Computed values

formula; theory; distance to the nearest Cu atom (at its lowest site) [Å]; height above the clean surface's outermost atom (at its lowest site) [Å]; Bader charge (at its lowest site) [e]; magnitude of its Hirshfeld spin moment (at its lowest site) [μB]
single Ag adatom on Cu(100) with both in-plane lattice constants reduced by 1.5%; r2SCAN+rVV10; 2.58; 1.90; -0.05; 0.00